Within hybrid DFT (HSE06), YGa₃N₄ (space group R3m, no. 160) is found to have a formation enthalpy of -0.64 eV atom⁻¹.
Within DFT (PBEsol), L12-ordered Fe₃Pt (biaxially strained by -1.5% in the (111) plane) (remark: without LO-TO splitting) is found to have a maximum zone-center phonon frequency (no LO-TO splitting) of 304 cm-1.
Within MACE-MPA-0 (machine-learned potential), LiHTe (space group P21/m) (remark: doubtful: it relaxed to a cell whose proportions differ from the given one's by over 8%; without LO-TO splitting) is found to have a maximum zone-center phonon frequency (no LO-TO splitting) of 2003 cm-1.
Cd₂Hg₃S₃Se₂ (space group Imm2, no. 44) was studied in SCAN+rVV10 (remark: doubtful: it includes the strain energy of another functional's geometry), where its formation enthalpy equals -0.39 eV atom⁻¹.
Within MACE-MPA-0 (machine-learned potential), MgRh₂B₂ (space group I4/mmm, no. 139) is found to have a bulk modulus of 153 GPa.
In4Al3GaO12 (space group P-1) was studied in hybrid DFT (HSE06) (remark: without LO-TO splitting), where its maximum zone-center phonon frequency (no LO-TO splitting) equals 710 cm-1.
Within r²SCAN+D3(BJ), Pd₂PtTeS₄Se (space group P1, no. 1) is found to have a density ρ of 7.184 g cm⁻³, a mean NN distance of 2.436 Å, a lattice constant a of 6.120 Å, a length of lattice vector b of 6.130 Å, a c lattice constant of 6.135 Å and a mean interatomic distance between platinum and its 6 nearest neighbouring atoms of 2.462 Å.
Within SG4, Ir5Au (space group P4/mmm) is found to have a C33 of 467.1 GPa, a C44 of 162.5 GPa, a VRH Poisson's ratio of 0.291, a longitudinal wave speed cL in a polycrystal of 5.003 km/s, a speed of sound (shear waves, polycrystal) of 2.716 km/s and a Debye characteristic temperature from elastic data of 369.8 K.